tetragonal InZr (space group P4/mmm, #123), (211) surface plane
functional: r2SCAN+rVV10
surface energy per unit area: 1.7 J/m2